Calculated properties

| formula | case | method | remark | length of the shortest adsorbate-to-surface H-Mo bond [angstrom] | largest-magnitude change in Ge-H bond length on adsorption (signed) [angstrom] |
|---|---|---|---|---|---|
| GeH4 on Mo(110) bearing a (2×1) half layer of O at threefold sites | non-dissociative adsorption, θ = 0.89 nm⁻² | r2SCAN+rVV10 | at best metastable, as a reacted form is lower in r2SCAN+rVV10 | 1.98 | 0.097 |